Simulation summary

According to DFT-r2SCAN, SeV in P6_3/mmc, no. 194 has a degree of cancellation of the positive thermal expansivity contribution by negative-γ phonon modes at T = 300 K (r2SCAN meta-GGA) of 0.00 %, a fully quasi-harmonic mean linear thermal expansivity at T = 300 K computed with r2SCAN of 11.6 ppm/°C and a relaxation strength for thermoelastic damping (TED) at 300 K from r2SCAN of 12.88 parts per thousand.
According to r2SCAN+rVV10 with independent particles and HSE06's gap, where absorption reaches 1 per μm, SSiTe in P2_1/c, no. 14 (remark: by direct transitions alone, 0.14 eV above the indirect gap) has a photon energy at which the absorption coefficient reaches 1 μm⁻¹ of 2.81 eV.
At the AMSET (on r2SCAN's bands) level, BrPtY in P-3m1, no. 164 (wavelength: 530, thickness: 600, diameter: 10, bias: 0.5, gap: HSE06, bands: semilocal) shows a photodiode electron mobility μ_n of 14.5 cm²/(V s) and a hole mobility in the photodiode of 2.6 cm²/(V s).
At the DFT-r2SCAN level, B2Nb3 in P4/mbm, no. 127 shows a volumetric mass density of 7.86 g/cm^3, a decomposition energy ΔE_d (compound minus competing phases) of -32 meV/atom, a cohesive energy per atom of 7.05 eV per atom and a DOS at the Fermi level of 0.27 per eV per atom. As measured, it has a density of 8 g/cm³ (X-ray).
At the r2SCAN+rVV10 level, NaBiTe2 in I41/amd shows a volumetric mass density of 6.37 g/cm^3, a decomposition energy ΔE_d (compound minus competing phases) of 49 meV/atom and a cohesive energy per atom of 2.77 eV per atom.
At the r2SCAN+rVV10 level, CuMg2InS4 in I-42m shows a formation energy per atom of -1.12 eV per atom.
At the DFT-HSE06 level, CrO7P2 in P2_1, no. 4 (remark: without scattering by spins) shows a κ_lat (a axis, 300 K, HSE06 BTE) of 6.26 W/m-K, a lattice thermal conductivity κ_b at 300 K from HSE06 BTE calculations of 4.17 W/m-K, a c-axis lattice thermal conductivity at 300 K from the Boltzmann transport equation with HSE06 of 4.02 W/m-K, a direction-averaged LTC in the isotopically pure limit at 300 K (phonon BTE at the HSE06 level) of 4.70 W/m-K and a lattice contribution to the thermal conductivity at 300 K, maximum over all directions (Boltzmann transport, HSE06) of 6.31 W/m-K.
At the HSE06+D3 level, SZn in P6_222, no. 180 shows a magnetization M of 0.00 μ_B/atom.
At the r2SCAN, intrinsic part, bands filled at 300 K level, Li4MgAu in P6/mmm shows an unconventional spin Hall conductivity (r²SCAN, spin polarisation along the spin flow) of 187 ħ/e S/cm and a spin Hall conductivity σ_SH from the r2SCAN meta-GGA of 309 ħ/e S/cm.
According to Boltzmann equation in the hybrid HSE06, Ba2HfTiO6 in P4mm has an off-diagonal fraction κ_OD/κ_L at 300 K from phonon Boltzmann transport at the HSE06 level of 5.72 %, a ratio of κ_L along the most conductive direction to that along the least conductive at 300 K (Boltzmann transport, HSE06) of 1.05, a smallest eigenvalue of κ_lat (HSE06, phonon BTE, T = 300 K) of 6.01 W/m-K, a mean relative phonon linewidth at 300 K (HSE06) of 2.0 % and a Tr(κ_ph)/3 at 300 K at the HSE06 level of 6.21 W/m-K.
At the r2SCAN, of the electrons alone, at long wavelengths level, GaK3S3 in P2_1/c, no. 14 shows a birefringence Δn of 0.059 and a refractive index n of 1.843.
At the r2SCAN's bands fitted to HSE06's (with spin-orbit coupling) level, ordered Hg0.25Zn0.75Te in I-42m, no. 121 (temperature: 600, bands: hse06, carriers: electrons, doping: 19) shows a band gap used in the calculation (HSE06 with spin-orbit coupling) of 1.36 eV.
According to DFT-HSE06, KN5 in Pnma, no. 62 has a calculated smallest direct gap of 7.53 eV.
At the DFT-HSE06 level, wurtzite InP in P63mc shows a κ_lat (a axis, 300 K, HSE06 BTE) of 70.41 W/m-K, a lattice thermal conductivity κ_b at 300 K from HSE06 BTE calculations of 70.41 W/m-K, a c-axis lattice thermal conductivity at 300 K from the Boltzmann transport equation with HSE06 of 70.85 W/m-K, a phonon mean-free-path at a normalised accumulated thermal conductivity of 0.5 at 300 K (Peierls–Boltzmann equation, HSE06) of 691.0 nm, a direction-averaged LTC in the isotopically pure limit at 300 K (phonon BTE at the HSE06 level) of 71.04 W/m-K and a four-phonon scattering fraction for heat-carrying phonons at 300 K (BTE, HSE06) of 30.1 %. As measured, InP (zincblende, F-43m) has a thermal conductivity of 70 W/(m K) (298 K) and a thermal conductivity of 68 W/(m K) (298 K).
At the r2SCAN+U level, As2Co2O8Sr in P-1, no. 2 shows a formation energy per atom of -1.84 eV per atom.
At the G0W0 from r2SCAN level, Br6Cs2InMg in Fm-3m, no. 225 shows a G0W0/r2SCAN relative band narrowing at E_F of -5 %, a G0W0 occupied bandwidth (r2SCAN starting point) of 1.54 eV and a Z(E_F) from r2SCAN-based G0W0 of 0.545.
According to DFT-r2SCAN, Mg2RhSc2 in I4/mmm, no. 139 has a formation energy per atom of -0.45 eV per atom.
At the DFT-r2SCAN level, a (011)-oriented AlLa5O13Si2 surface in Pm, no. 6 shows a surface formation energy of 1.19 J m-2.
At the DFT-r2SCAN level, a (0001)-oriented O6Ru2Y surface in P-31m, no. 162 (remark: may be polar) shows a surface formation energy of 1.37 J m-2.
According to DFT-r2SCAN, CoSn in P6/mmm has a magnetization M of 0.00 μ_B/atom.
At the DFT-r2SCAN level, AgInSTe in I2_12_12_1, no. 24 shows a largest eigenvalue of κ_lat (r2SCAN, phonon BTE, T = 300 K) of 0.73 W/m-K.
According to DFT-r2SCAN, ullmannite-type NiSbSe has a formation energy per atom of -0.31 eV per atom.
At the DFT-r2SCAN level, Al2Zn in P-3m1, no. 164 shows a minimum eigenvalue of the electron-phonon resistivity tensor ρ_e-ph at 300 K of 3.43 micro-ohm cm.
According to rev-vdW-DF2, rocksaline MgMoN2 has a formation energy per atom of -1.06 eV per atom.